Simulation summary

Compound, Symmetry, Method, Polycrystalline shear modulus in the Voigt-Reuss-Hill approximation [GPa], E_VRH [GPa], ν (Hill average), Polycrystalline longitudinal elastic wave velocity v_l [km s⁻¹], Transverse wave speed c_T in a polycrystalline solid [km s⁻¹], Debye temperature Θ_D from the average sound velocity [K]
Sr2PdAuIn4, Amm2, MACE-MPA-0 (machine-learned potential), 19.47, 50.77, 0.304, 3.030, 1.607, 180.9